When a La-on-Pu substitution in fluorite-type PuH₂ (site fraction 1/8) is calculated with r²SCAN-L (remark: not the ground state), the density of states within about 0.4 eV of the Fermi level is 0.855 states/eV per atom, the spin polarisation near the Fermi level is 65.22 %, the net spin moment of the cell is 36.59 μB and the largest spin moment on one atom is 5.163 μB.
When a neutral missing Al atom in MgSc₂Ru₄Al (P4/mmm) (32 atoms/cell) is calculated with WC, the density of states within about 0.4 eV of the Fermi level is 0.827 states/eV per atom.
We ran HSE06 on a neutral Al vacancy in Ti2AlC (R3m) (64-atom cell) and found that its density of states within about 0.4 eV of the Fermi level is 0.320 states/eV per atom.
When a neutral H interstitial in Sc3Si5 (P31m) (24-atom cell) is calculated with PBEsol, the density of states within about 0.4 eV of the Fermi level is 0.274 states/eV per atom.
When anti-NiAs-type NbN is calculated with optB86b-vdW, the density of states within about 0.4 eV of the Fermi level is 0.220 states/eV per atom.
When a C-on-N substitution (next to 3 Nb and 3 Ta) in TaNbVN₃ (P3m1) (x_C = 16.7%) is calculated with HLE17, the density of states within about 0.4 eV of the Fermi level is 0.351 states/eV per atom.
When IrPb₄ (P4/nbm) is calculated with LDA, the density of states within about 0.4 eV of the Fermi level is 0.507 states/eV per atom.
When neutral O in an interstitial position in SrAu₄Sb (F-43m) (24 atoms/cell) is calculated with PBEsol, the density of states within about 0.4 eV of the Fermi level is 0.301 states/eV per atom.
We ran LDA on Hf₃Zr₃P₂As₂ (Cm) and found that its density of states within about 0.4 eV of the Fermi level is 0.609 states/eV per atom.
We ran HISS on a Si-on-Ge substitution (5-fold site) in LaRuGe₃ (I4mm) (site fraction 1/15) and found that its density of states within about 0.4 eV of the Fermi level is 0.283 states/eV per atom.
When a Pb-on-Si substitution in Zr₂Si (I4/mcm) (site fraction 1/8) is calculated with r2SCAN, the density of states within about 0.4 eV of the Fermi level is 0.534 states/eV per atom.
When a neutral missing Al atom (site 1 of 2) in IrCoNi₂Al₄ (I4mm) (32 atoms/cell) is calculated with PBEsol, the density of states within about 0.4 eV of the Fermi level is 0.498 states/eV per atom.